Simulation summary

compound	symmetry	case	functional	remark	result	experiment
CP₃S₄Y₈	R3̄m, rhombohedral	sulfur-site chlorine (Cl_S) (site 1 of 2), 1 out of 8	r²SCAN	-	lattice constant a 7.849 Å; lattice constant c 19.33 Å; mean distance from the doped site to its 6 nearest neighbours 3.082 Å; change in volume per atom 0.543 %	-
AsBiSc₄Se₂	P2/m, monoclinic	selenium-site phosphorus (P_Se) (site 2 of 2), 1 out of 8	r²SCAN	-	lattice constant a 6.841 Å; lattice constant b 3.940 Å; lattice constant c 6.909 Å; mean distance from the doped site to its 6 nearest neighbours 2.608 Å; change in volume per atom -0.552 %	-
AlGe₃La₂Pt₄	P4̄m2, tetragonal	-	r²SCAN	-	lattice constant a 4.359 Å; lattice constant c 10.22 Å	-
Hf₂IrTa	P4/mmm, tetragonal	-	r²SCAN	-	lattice constant a 3.265 Å; lattice constant c 6.956 Å	-
Ni₅Rh₆	P1̄, triclinic	-	GGA-PBEsol	-	lattice constant a 4.471 Å; lattice constant b 5.749 Å; lattice constant c 5.762 Å; density 11.28 g/cm³; mean distance to the nearest neighbour 2.541 Å; mean distance from Rh to its 12 nearest neighbours 2.588 Å	-
Ag₂BeGeSe₄	I4̄, tetragonal	selenium-site bromine (Br_Se), 1 out of 16	HSE	-	lattice constant a 5.940 Å; lattice constant c 10.68 Å; mean distance from the doped site to its 4 nearest neighbours 2.735 Å; change in volume per atom 1.822 %	-
CoFePtNi	P2/m	-	GGA-PBEsol	-	lattice constant a 4.436 Å; lattice constant b 2.598 Å; lattice constant c 4.458 Å; density 12.70 g/cm³; mean distance to the nearest neighbour 2.541 Å; mean distance from Pt to its 12 nearest neighbours 2.573 Å	-
AgAuMn	I4mm, tetragonal	-	GGA-PBEsol	-	lattice constant a 3.324 Å; lattice constant c 8.664 Å; density 12.48 g/cm³; mean distance to the nearest neighbour 2.728 Å; shortest distance between two atoms 2.713 Å	-
Mg2Pt6B	Fm-3m	-	r²SCAN	-	lattice constant a 8.082 Å	-
Zr2TiS3Se3	-	Sn substituting for Zr (next to 3 S and 3 Se) in a sheet, 1 in 6	r²SCAN	-	lattice constant a 3.684 Å; lattice constant b 19.09 Å; height between the outermost atoms 3.277 Å; mean distance from the doped site to its 6 nearest neighbours 2.638 Å; change in area per atom 0.366 %	-
Co₈V₅	R3̄m, rhombohedral	-	GGA-PBEsol	-	lattice constant a 4.585 Å; lattice constant c 24.00 Å; density 8.281 g/cm³; mean distance to the nearest neighbour 2.340 Å; shortest distance between two atoms 2.234 Å	-
Sc3Si2	P4/mbm	Al substituting for Si, 1 in 12	r²SCAN	-	lattice constant a 7.053 Å; lattice constant c 3.931 Å; mean distance from the doped site to its nearest neighbour 2.449 Å; change in volume per atom 0.843 %	-
double perovskite CuIrO₆Sr₂	-	copper-site cadmium (Cd_Cu), 1 out of 5	r²SCAN	not the ground state	lattice constant a 5.437 Å; lattice constant c 8.461 Å; mean distance from the doped site to its 4 nearest neighbours 2.144 Å; change in volume per atom 2.305 %	-
rocksalt GaN	Fm3̄m, cubic	gallium-site boron (B_Ga), 1 out of 27	r²SCAN	-	lattice constant a 4.224 Å; mean distance from the doped site to its 6 nearest neighbours 1.972 Å; change in volume per atom 0.508 %	-
SnTi₂	P6₃/mmc, hexagonal	-	r²SCAN	-	lattice constant a 4.735 Å; lattice constant c 5.620 Å; density 6.527 g/cm³; mean distance to the nearest neighbour 2.759 Å; shortest distance between two atoms 2.734 Å	a = 4.65 Å (hP6)
MgO	Fm3̄m, cubic	magnesium-site hafnium (Hf_Mg), 1 out of 27	r²SCAN	-	lattice constant a 4.231 Å; mean distance from the doped site to its 6 nearest neighbours 2.221 Å; change in volume per atom 1.923 %	-
YCo2AlC	Cmcm	-	r²SCAN	-	lattice constant a 3.809 Å; lattice constant b 10.54 Å; lattice constant c 6.774 Å; density 6.005 g/cm³; mean distance to the nearest neighbour 2.043 Å; shortest distance between two atoms 1.734 Å	-
Al₂CaSi₂	P6₃/mmc, hexagonal	-	r²SCAN	-	lattice constant a 4.144 Å; lattice constant c 14.20 Å	-
CuIn₅Ni₆	P6̄m2, hexagonal	indium-site zinc (Zn_In) (site 2 of 4), 1 out of 15	r²SCAN	-	lattice constant a 5.152 Å; lattice constant c 8.439 Å; mean distance from the doped site to its 6 nearest neighbours 2.544 Å; change in volume per atom -1.115 %	-
MoSiV₂	P4₂/mmc, tetragonal	-	r²SCAN	-	lattice constant a 4.710 Å; lattice constant c 4.839 Å	-
Co₂Ge₃	-	(010)-cut slab, approximately 10 Å thick	GGA-PBEsol	-	lattice constant a 6.602 Å; lattice constant b 8.870 Å; mean distance to the nearest neighbour 2.252 Å; height between the outermost atoms 7.839 Å	-
AlSc₂Y	P4/mmm, tetragonal	-	r²SCAN	-	lattice constant a 4.544 Å; lattice constant c 4.570 Å	-
ordered Hg₀.₇₅Zn₀.₂₅Te	R3m, rhombohedral	zinc-site vanadium, 1 out of 4	r²SCAN	-	lattice constant a 4.582 Å; lattice constant c 44.72 Å; mean distance from the doped site to its 4 nearest neighbours 2.738 Å; change in volume per atom 0.413 %	-
Nb₅PtRu₆	C2/m, monoclinic	niobium-site zirconium (Zr_Nb) (site 3 of 3), 1 out of 10	r²SCAN	-	lattice constant a 8.042 Å; lattice constant b 12.86 Å; lattice constant c 4.317 Å; mean distance from the doped site to its 8 nearest neighbours 2.741 Å; change in volume per atom 0.729 %	-